First-principles data

HSE06 on r2SCAN geometries run on InGaZnO₄ with an amorphous structure, Ga atom (bonded to 4 O; 3.86 Å from the defect) at an O vacancy holding two H (charge +2; as one H on metal and a hydroxyl; the missing O was bonded to 3 In and 1 Zn; nearest metals In at 1.8 Å, Zn at 2.0 Å, In at 2.4 Å, In at 2.6 Å and Ga at 3.5 Å) (remark: such values missed their lab check; a learned potential made the glass; includes a lasting rearrangement of the glass) finished: C_Q(⁷¹Ga) = 10.1 MHz